Calculated properties

CaSrSTe in R3m was studied in DFT-PBEsol, where its mean electron effective mass equals 0.37 electron masses. Cs4RbAuO2Se in P4/mmm was studied in DFT-r2SCAN, where its mean electron effective mass equals 0.91 electron masses. Na2CdBr4 in Cmmm (-1.5% uniaxial deformation along [001]) was studied in DFT-HSE06, where its mean electron effective mass equals 0.37 electron masses. GeH3BCl5PSi in P21/m (at 1 GPa) was studied in r2SCAN-L, where its mean electron effective mass equals 2.02 electron masses. Within r2SCAN+D3(BJ), V2Se5 in Pmmn is found to have a mean electron effective mass of 0.93 electron masses. Within r2SCAN+D4, Cd3Bi2S2Cl8 in C2/m is found to have a mean electron effective mass of 0.80 electron masses. In the lab, ZnTe (F-43m) at ambient pressure shows an electron mass of 0.12 m_e (average weighted mass). Within DFT-PBEsol, zinc telluride in P6_422 (P = 2 GPa) is found to have a mean electron effective mass of 0.07 electron masses. Within DFT-PBEsol, CdTiO3 in Pnma (-1.6% uniaxial strain along [001]) (remark: doubtful) is found to have a mean electron effective mass of 0.83 electron masses. silver aluminium selenide in Ibam was studied in DFT-r2SCAN, where its mean electron effective mass equals 0.23 electron masses. Within r2SCAN+D3(BJ)-ATM+SOC, CIN in R3m (P = 2 GPa) is found to have a mean electron effective mass of 0.86 electron masses. Within DFT-PBEsol, Sr4As2ClBr in P1 (remark: doubtful: it relaxed to a cell whose proportions differ from the given one's by over 8%) is found to have a mean electron effective mass of 0.41 electron masses. NaAgI6 in P-1 (-0.75% biaxial strain in the (001) plane) was studied in DFT-r2SCAN, where its mean electron effective mass equals 1.11 electron masses. Within DFT-PBEsol, Rb3TaTe4 in I-43m (+2.4% (001) biaxial strain) is found to have a mean electron effective mass of 0.78 electron masses. calcium fluoride in P4_2/mnm was studied in DFT-PBEsol, where its mean electron effective mass equals 0.59 electron masses. LuGa2Al4P7 in Imm2 was studied in DFT-r2SCAN, where its mean electron effective mass equals 1.90 electron masses. Within rSCAN, RbAuF6 in R-3 (remark: doubtful) is found to have a mean electron effective mass of 4.59 electron masses. stannous oxide in I4/m (+1.2% (100) biaxial strain) was studied in r2SCAN+rVV10, where its mean electron effective mass equals 0.67 electron masses. Mg2CdZnS4 in P3m1 (+2.4% biaxial strain in the (0001) plane, other dimensions held) was studied in DFT-r2SCAN, where its mean electron effective mass equals 0.24 electron masses. Within TASK, Pb3Zn3Se5Te in P3m1 is found to have a mean electron effective mass of 0.89 electron masses. Within DFT-PBEsol, K2BaSnI6 in R3 (P = 4 GPa) is found to have a mean electron effective mass of 2.05 electron masses. C5FeO5 in C2/c (at 6 GPa) was studied in r2SCAN+rVV10, where its mean electron effective mass equals 3.56 electron masses. Within r2SCAN+D4, C4H6O2 in P2_1/c (remark: doubtful: the cell isn't fully relaxed) is found to have a mean electron effective mass of 7.35 electron masses. Li2ThBi2 in P-3m1 (at 2 GPa) was studied in DFT-PBEsol, where its mean electron effective mass equals 0.30 electron masses. Within DFT-PBEsol, K2Li2TiSe4 in C222 (remark: doubtful) is found to have a mean electron effective mass of 1.43 electron masses. Sn4ZnSe2Te3 in R3m was studied in DFT-r2SCAN (remark: doubtful: the gap is so narrow that the bands may be inverted), where its mean electron effective mass equals 0.21 electron masses. Within DFT (LDA), W3MoS8 in Imm2 (at 2 GPa) (remark: doubtful) is found to have a mean electron effective mass of 0.47 electron masses. La2Sb2O4I3Br in I4mm was studied in optB88-vdW, where its mean electron effective mass equals 0.24 electron masses. Hf2Sn3S4Se6 in P3m1 (-0.75% (0001) biaxial strain) was studied in DFT (LDA) (remark: doubtful: the gap is so narrow that the bands may be inverted), where its mean electron effective mass equals 0.48 electron masses. RhTeBr in R3m was studied in DFT (LDA), where its mean electron effective mass equals 0.54 electron masses. Within DFT-PBEsol, GeAt2 in P6_3mc is found to have a mean electron effective mass of 0.16 electron masses. tetraphosphorus nonasulfide in P2_1/c (-1% uniaxial deformation along [100]) was studied in r2SCAN+D3(BJ) (remark: doubtful: the k-points may have missed a band edge, or a crossing of bands), where its mean electron effective mass equals 1.40 electron masses. Zr2N2O in I4/mmm (+2% (100) biaxial strain) was studied in DFT-HSE06 (remark: doubtful), where its mean electron effective mass equals 0.38 electron masses.